Computed values

- body-centered cubic elemental lithium, neutral interstitial C, supercell size: 54 atoms: GGA-PBE electronic DOS in a window of about ±0.4 eV centered on the Fermi energy 0.467 states/eV per atom
- MgAl (R-3m): GGA-PBE electronic DOS in a window of about ±0.4 eV centered on the Fermi energy 0.425 states/eV per atom
- VTaC₂ (I4₁/amd, #141), neutral Ta-on-vanadium antisite defect, supercell size: 32 atoms: GGA-PBEsol electronic DOS in a window of about ±0.4 eV centered on the Fermi energy 0.454 states/eV per atom
- TaWMo₃P₅ (P3m1, #156), substitutional Se on the P site (site 5 of 5), 6.67% Se substitution: GGA-PBEsol electronic DOS in a window of about ±0.4 eV centered on the Fermi energy 0.412 states/eV per atom
- Au₃AgIn (P3m1, #156), neutral Au vacancy (next to 2 Ag, 6 Au and 3 In), supercell size: 30 atoms: vdW-DF2 (remark: doubtful) electronic DOS in a window of about ±0.4 eV centered on the Fermi energy 0.288 states/eV per atom
- TaW2Si6 (C2/m), Sc substituting for Ta, 1 in 5: r²SCAN electronic DOS in a window of about ±0.4 eV centered on the Fermi energy 0.199 states/eV per atom
- ReCoB (Pnma, #62): r²SCAN electronic DOS in a window of about ±0.4 eV centered on the Fermi energy 0.632 states/eV per atom
- A15 trichromium silicide, substitutional vanadium on the Cr site, substitution level 1/24: GGA-PBEsol electronic DOS in a window of about ±0.4 eV centered on the Fermi energy 0.666 states/eV per atom
- HfZrCN (P3m1, #156): GGA-PBEsol electronic DOS in a window of about ±0.4 eV centered on the Fermi energy 0.319 states/eV per atom
- HfMoN₂ (P-6m2, #187), neutral Mo vacancy, supercell size: 36 atoms: revPBE electronic DOS in a window of about ±0.4 eV centered on the Fermi energy 0.476 states/eV per atom
- Ga3Te4 (Fd-3m): revPBE electronic DOS in a window of about ±0.4 eV centered on the Fermi energy 0.307 states/eV per atom
- MoReS₂Te₂ (Imm2, #44): GGA-PBE electronic DOS in a window of about ±0.4 eV centered on the Fermi energy 0.403 states/eV per atom
- PtRhTe4 (C2/m): PBE+D3(BJ) electronic DOS in a window of about ±0.4 eV centered on the Fermi energy 0.314 states/eV per atom, free-carrier plasma energy averaged over all directions 4.587 eV, orientationally averaged ρλ figure of merit 20.50 10⁻¹⁶ Ω m², energy relative to the composition-weighted average of RhTe₂ and PtTe₂ in their P-3m1 forms -21.18 meV per atom
- HfNbAlC (P-3m1, #164), neutral Al vacancy, supercell size: 32 atoms: r²SCAN electronic DOS in a window of about ±0.4 eV centered on the Fermi energy 0.417 states/eV per atom
- Pt3TeSe5 (P3m1), neutral Se vacancy (site 4 of 5), 36-atom cell: PBE+D3(BJ) electronic DOS in a window of about ±0.4 eV centered on the Fermi energy 0.309 states/eV per atom
- pyrite-type silicon diphosphide (Pa-3, #205), substitutional C on the P site, substitution level 1/16: LDA electronic DOS in a window of about ±0.4 eV centered on the Fermi energy 0.176 states/eV per atom